Q: What does DD-RSH-CAM give for Pt in an interstitial position in tetragonal ordered Ga0.5Al0.5Sb [P-4m2, tetragonal] (an ordered alloy)?
A: The minimum Pt–Al interatomic distance in charge state 0 is 2.51 Å.